Computed values

ωB97M-V/SMD//B3LYP-D4 run on the second transition state in the aqueous cleavage of the Ti-O bond of Ti(OH)2F-OTi(OH)3 (a cluster model of TiO2) by HF, 3 further explicit waters, etchant at 1 mol/L, a path on which the metal first binds the new group; at this point: H transfer finished: Wiberg bond index of the Ti–O bond to the leaving group = 0.45, IAO-derived charge of the titanium center = 1.48 e, IAO charge on the leaving O = -0.79 e
ωB97M-V/SMD//B3LYP-D4 run on the third intermediate in the aqueous cleavage of the Ti-O bond of Ti(OH)3-OSi(OH)3 (a cluster model of a silicate of Ti) by HF2⁻, 3 further explicit waters, etchant at 1 mol/L, a path on which the metal first binds the new group; at this point: with the bond whole and a new group other than water on the metal finished: Wiberg bond index of the Ti–O bond to the leaving group = 0.09, IAO-derived charge of the titanium center = 1.42 e, IAO charge on the leaving O = -0.91 e